Simulation summary

- InP (F-43m) with Se on 3.12% of the P sites (6.1×10²⁰ cm⁻³), periodic array of neutral dopants, at the undoped r2SCAN+rVV10 lattice, site symmetry -43m: DFT-r2SCAN (remark: not checked against measurements) average bond length around Se 2.707 Å, off-centre displacement of selenium 0.00 Å, mean undoped-host bond length at the substitution site 2.549 Å
- Se-substituted GaAs (F-43m, 3.7% Se occupancy on the As site, 8.1×10²⁰ cm⁻³), neutral dopants in a periodic supercell, lattice constants fixed at the undoped r2SCAN values, -43m site symmetry: DFT-r2SCAN (remark: not checked against measurements) average bond length around Se 2.555 Å, off-centre displacement of selenium 0.00 Å, mean undoped-host bond length at the substitution site 2.454 Å
- InP (F-43m) with Se on 6.25% of the P sites (1.2×10²¹ cm⁻³), periodic array of neutral dopants, at the undoped r2SCAN+rVV10 lattice, site symmetry -43m: DFT-r2SCAN (remark: not checked against measurements) average bond length around Se 2.705 Å, off-centre displacement of selenium 0.00 Å, mean undoped-host bond length at the substitution site 2.549 Å
- crystalline InGaZnO4 (R3m) at a substitutional Se doping level of 1.4×10²¹/cm³ (O-site fraction 2.78%), crystal with Ga and Zn in separate layers, periodic array of neutral dopants, site beside 1 Ga and 3 Zn, at the undoped r2SCAN lattice, site symmetry m: DFT-r2SCAN (remark: not checked against measurements; the cell's shape limits the site symmetry; another form is close in energy, and other methods may prefer it) average bond length around Se 2.325 Å, length of the shortest bond to selenium 2.313 Å, longest bond length around Se 2.356 Å, off-centre displacement of selenium 0.26 Å, mean undoped-host bond length at the substitution site 1.988 Å
- ZnO (space group P63mc) with 1.39% Se occupancy of the O sites (5.9×10²⁰ Se atoms per cm³), neutral dopants in a periodic supercell, lattice constants fixed at the undoped r2SCAN values, 3m site symmetry: DFT-r2SCAN (remark: not checked against measurements) average bond length around Se 2.332 Å, length of the shortest bond to selenium 2.327 Å, longest bond length around Se 2.345 Å, off-centre displacement of selenium 0.03 Å, mean undoped-host bond length at the substitution site 1.973 Å